4-atom In cluster on the Mo(110) surface, unreacted with the surface by PBEsol (remark: the same calculation in r2SCAN+rVV10 missed its lab check; a larger cell may hold a lower, longer shape) -> energy of the heaped or upright form less the flat-lying form 1.16 eV
a 4-atom Au cluster on hydroxylated α-Al2O3(0001), with 15.3 bridging OH per nm², unreacted with the surface by r2SCAN+rVV10 (remark: this method missed its lab check; the flat form may be barely stable, or a saddle; the flat form isn't level) -> energy of the heaped or upright form less the flat-lying form -1.10 eV
Rh_6 cluster on the clean distorted cubic TaN(100) surface, unreacted with the surface by PBEsol (remark: the same calculation in r2SCAN+rVV10 missed its lab check; rests on an intact structure that is metastable against reacting with the surface; a soft, vacancy-free slab, unlike the real crystal) -> energy of the heaped or upright form less the flat-lying form 0.22 eV
5-atom Au cluster on the Ti(0001) surface, unreacted with the surface by r2SCAN+rVV10 (remark: this method missed its lab check; the slab's magnetism may be an artefact) -> energy of the heaped or upright form less the flat-lying form 1.25 eV
a 5-atom Ti cluster on a free monolayer of MoS2, with one top S in 16 missing, unreacted with the surface by rev-vdW-DF2 (remark: the same calculation in r2SCAN+rVV10 missed its lab check; rests on an intact structure that is metastable against reacting with the surface; the flat form isn't level) -> energy of the heaped or upright form less the flat-lying form 0.86 eV
W3 cluster on a (101)-oriented α-cristobalite SiO2 substrate with an areal density of 4.9 Si-CH3/nm², unreacted with the surface by r2SCAN+rVV10 (remark: this method missed its lab check; rests on an intact structure that is metastable against reacting with the surface; the flat form isn't level) -> energy of the heaped or upright form less the flat-lying form -0.34 eV
Ru_2 on single-layer MoSe2, unreacted with the surface by HSE06+D3(BJ)//r2SCAN+rVV10 (remark: the same calculation in r2SCAN+rVV10 missed its lab check; rests on an intact structure that is metastable against reacting with the surface; the flat form isn't level) -> energy of the heaped or upright form less the flat-lying form 0.58 eV
Mo_6 on single-layer WS2, unreacted with the surface by rev-vdW-DF2 (remark: the same calculation in r2SCAN+rVV10 missed its lab check) -> energy of the heaped or upright form less the flat-lying form -2.36 eV
6-atom Ag cluster on a single sheet of h-BN, unreacted with the surface by HSE06+D3(BJ)//r2SCAN+rVV10 (remark: the same calculation in r2SCAN+rVV10 missed its lab check) -> energy of the heaped or upright form less the flat-lying form 0.18 eV
W_4 on single-layer MoTe2, unreacted with the surface by PBEsol (remark: the same calculation in r2SCAN+rVV10 missed its lab check; rests on an intact structure that is metastable against reacting with the surface) -> energy of the heaped or upright form less the flat-lying form -1.06 eV
a 3-atom Sb cluster on graphene, unreacted with the surface by rev-vdW-DF2 (remark: the same calculation in r2SCAN+rVV10 missed its lab check) -> energy of the heaped or upright form less the flat-lying form 0.13 eV
a 5-atom Bi cluster on Ta(110), unreacted with the surface by r2SCAN+rVV10 (remark: this method missed its lab check; a larger cell may hold a lower, longer shape) -> energy of the heaped or upright form less the flat-lying form 5.32 eV
Au_2 on bare Ge(100)-p(2×2) with tilted (buckled) dimers, unreacted with the surface by r2SCAN+rVV10 (remark: this method missed its lab check; may include a change of the surface itself) -> energy of the heaped or upright form less the flat-lying form 1.91 eV
a 6-atom Pt cluster on bare WC(0001), ending in W, unreacted with the surface by RPBE (remark: the same calculation in r2SCAN+rVV10 missed its lab check; a larger cell may hold a lower, longer shape) -> energy of the heaped or upright form less the flat-lying form 1.44 eV
Ir_4 cluster on the clean TiC(100) surface, unreacted with the surface by RPBE (remark: the same calculation in r2SCAN+rVV10 missed its lab check) -> energy of the heaped or upright form less the flat-lying form 0.75 eV
Ag_4 cluster on the clean MgO(100) surface, unreacted with the surface by rev-vdW-DF2 (remark: the same calculation in r2SCAN+rVV10 missed its lab check) -> energy of the heaped or upright form less the flat-lying form -0.07 eV